RuCl2(CO)3 adsorbed on Ru/Si-terminated CsCl-type RuSi(110) precovered with 6.2 CH3 per nm², simulation cell of 0.97 nm² in the surface plane by rev-vdW-DF2 (remark: this method missed its lab check on clean surfaces; the surface itself rearranges; the layer rearranges into a higher form than its reference, and a lower one may exist; an adsorbed state may be short-lived) -> adsorption energy E_ads (negative = bound) -1.51 eV, weakening of adsorption relative to the clean surface (positive if weaker) 1.64 eV
CH3 adsorbed on Ru(10-15) precovered with 1.8 PhEt per nm², 1.69 nm² cell, PhEt: ethylbenzene by RPBE//rev-vdW-DF2 (remark: the same calculation in rev-vdW-DF2 missed its lab check on clean surfaces) -> adsorption energy E_ads (negative = bound) -1.71 eV
CH₃CH₂I on I-precovered Rh(111) (5.0 I/nm²), simulation cell of 1.01 nm² in the surface plane by RPBE//rev-vdW-DF2 (remark: the same calculation in rev-vdW-DF2 missed its lab check on clean surfaces) -> adsorption energy E_ads (negative = bound) 0.56 eV, weakening of adsorption relative to the clean surface (positive if weaker) 0.87 eV
SiH₂I₂ on Ni/Si-terminated NiSi(111) with 5.2 preadsorbed I atoms/nm², simulation cell of 1.16 nm² in the surface plane by r2SCAN+rVV10//rev-vdW-DF2 (remark: the same calculation in rev-vdW-DF2 missed its lab check on clean surfaces; it may split as it lands) -> adsorption energy E_ads (negative = bound) -0.46 eV
ZrCl4 adsorbed on Ge(111), with one Cl on each top Ge atom, coverage 0.80 per nm², intact by ωB97M-V//r2SCAN+rVV10 (remark: not checked against measurements) -> adsorption energy (negative if bound) -0.37 eV
SiH(NMe2)3 adsorbed on bare monoclinic HfO2(001), coverage 0.95 per nm², intact by RPBE-D3//r2SCAN+rVV10 (remark: not checked against measurements; the surface is metastable, as it has a lower form; at best metastable, as a reacted form is lower in r2SCAN+rVV10; a bond of the surface opens) -> adsorption energy (negative if bound) -1.93 eV
Al(C₂H₅)₃* on Al₃Ti(110) (Al-terminated) with 17.9 Ti per nm² pre-adsorbed, simulation cell of 1.4 nm² in the surface plane by optB88-vdW//rev-vdW-DF2 (remark: the same calculation in rev-vdW-DF2 missed its lab check on clean surfaces; the program warned about an electronic state; an adsorbed state may be short-lived; it may split as it lands) -> adsorption energy E_ads (negative = bound) -3.57 eV
SiHCl3 adsorbed on Si-terminated tetragonal WSi2(112) precovered with 14.5 Si per nm², 1.24 nm² cell by optB88-vdW//rev-vdW-DF2 (remark: the same calculation in rev-vdW-DF2 missed its lab check on clean surfaces; an adsorbed state may be short-lived; the search may have missed a lower arrangement of the layer) -> adsorption energy E_ads (negative = bound) -0.52 eV, weakening of adsorption relative to the clean surface (positive if weaker) -0.01 eV
CoCp2 adsorbed on bare In0.5Ga0.5As(110), coverage 0.69 × 10¹⁴ cm⁻², molecular state by ωB97M-V//r2SCAN+rVV10 (remark: the same calculation in r2SCAN+rVV10 missed its lab check; the alloy is an ordered stand-in) -> adsorption energy (negative if bound) -0.97 eV
Ir(CH2CHCH2)3 adsorbed on Ir(111) precovered with 1.9 CH2CHCH2 per nm², 1.61 nm² cell by optB88-vdW//rev-vdW-DF2 (remark: the same calculation in rev-vdW-DF2 missed its lab check on clean surfaces) -> adsorption energy E_ads (negative = bound) -1.16 eV
clean monoclinic ZrO₂(1̄11) substrate after MoOCl₄ adsorption, coverage 0.75 × 10¹⁴ cm⁻², molecular state by HSE06-D3//r2SCAN+rVV10 (remark: not checked against measurements; partly dissociated, with a bond stretched by over 18%) -> adsorption energy (negative if bound) -3.43 eV
SiHCl₃ on a-Al₂O₃ with 7.2 F per nm², coverage 0.90 × 10¹⁴ cm⁻², molecular state by HSE06-D3//r2SCAN+rVV10 (remark: not checked against measurements; one small patch, and a learned potential made the glass; the surface is metastable, as it has a lower form; at best metastable, as a reacted form is lower in r2SCAN+rVV10) -> adsorption energy (negative if bound) -0.79 eV
CHF₃ adsorbed on bare rutile-phase SnO₂(110), coverage 0.78 × 10¹⁴ cm⁻², molecular state by rev-vdW-DF2//r2SCAN+rVV10 (remark: not checked against measurements; depends on the slab's thickness) -> adsorption energy (negative if bound) -0.54 eV
W(NtBu)2(NMe2)2 adsorbed on bare β-Ga2O3(010), coverage 0.49 per nm², intact by HSE06-D3//r2SCAN+rVV10 (remark: not checked against measurements; the surface is metastable, as it has a lower form) -> adsorption energy (negative if bound) -4.31 eV
MoOCl₄ on Si(111) whose top Si atoms each carry one H, coverage 0.87 × 10¹⁴ cm⁻², molecular state by r2SCAN+rVV10 (remark: not checked against measurements; the gap nearly closes, so it's sensitive to the cell and method) -> adsorption energy (negative if bound) -0.61 eV
Co(CO)₃(NO) on the N(CH₃)₂-modified CoSi₂(111) slab (silicon termination, initial N(CH₃)₂ surface density 2.7 per nm²), simulation cell of 1.12 nm² in the surface plane by RPBE//rev-vdW-DF2 (remark: the same calculation in rev-vdW-DF2 missed its lab check on clean surfaces) -> adsorption energy E_ads (negative = bound) 0.49 eV, weakening of adsorption relative to the clean surface (positive if weaker) 0.28 eV
PtF6 adsorbed on Si-terminated PtSi(011) (axes b < a < c) precovered with 17.7 Pt per nm², 1.58 nm² cell by r2SCAN+rVV10//rev-vdW-DF2 (remark: the same calculation in rev-vdW-DF2 missed its lab check on clean surfaces) -> adsorption energy E_ads (negative = bound) -4.44 eV
TaI5 adsorbed on Si-terminated TaSi2(10-12) precovered with 13.8 H per nm², 1.53 nm² cell by rev-vdW-DF2 (remark: this method missed its lab check on clean surfaces) -> adsorption energy E_ads (negative = bound) -1.29 eV
Co(CO)3(NO) adsorbed on Co/Si-terminated CoSi(100) precovered with 3.4 CO per nm², 1.17 nm² cell by rev-vdW-DF2 (remark: this method missed its lab check on clean surfaces; an adsorbed state may be short-lived; it may split as it lands) -> adsorption energy E_ads (negative = bound) -2.00 eV
GaN(0001) with three F for every four top Ga atoms and adsorbed ZrCl₄, coverage 0.95 × 10¹⁴ cm⁻², molecular state by RPBE-D3//r2SCAN+rVV10 (remark: not checked against measurements; the slab has an unscreened polarization field; a bond of the surface opens) -> adsorption energy (negative if bound) -2.37 eV
MoCp(CO)2(NO) adsorbed on Mo(321) precovered with 10.8 NH per nm², simulation cell of 1.67 nm² in the surface plane by RPBE//rev-vdW-DF2 (remark: the same calculation in rev-vdW-DF2 missed its lab check on clean surfaces; the surface itself rearranges; an adsorbed state may be short-lived; it may split as it lands) -> adsorption energy E_ads (negative = bound) 0.05 eV
adsorbed TaCl₅ on 4H-SiC(0001):H with every surface Si site bearing one H, coverage 1.02 × 10¹⁴ cm⁻², molecular state by RPBE-D3//r2SCAN+rVV10 (remark: not checked against measurements) -> adsorption energy (negative if bound) -0.39 eV
Al(CH3CH(CH2)CH3)I2 adsorbed on Al/Cu-terminated η2-CuAl(001) (axes b < c < a) by optB88-vdW//rev-vdW-DF2 (remark: the same calculation in rev-vdW-DF2 missed its lab check) -> adsorption energy E_ads (negative = bound) -2.60 eV, formation energy referenced to solid Al and gas-phase CH₄, HI and H₂ -2.22 eV
GaEt3 adsorbed on chlorinated rutile TiO2(110), with 2.6 terminal Cl and 2.6 bridging Cl per nm², coverage 0.87 × 10¹⁴ cm⁻², molecular state by ωB97M-V//r2SCAN+rVV10 (remark: not checked against measurements; depends on the slab's thickness; at best metastable, as a reacted form is lower in r2SCAN+rVV10) -> adsorption energy (negative if bound) -1.25 eV